First-principles data

According to DFT (LDA), ScClIBr (C2, monoclinic) has an E_mix (ref. ScClI2 and ScClBr2, both C2/m) of 3.403 meV atom⁻¹.